First-principles data

BaY<sub>2</sub>S<sub>3</sub> (P-3m1), Br substituting for S (Br<sub>S</sub>) (next to 3 Ba and 3 Y), doped with 16.7% bromine
functional: PBEsol
density of states within about 0.4 eV of the Fermi energy: 0.435 states/eV per atom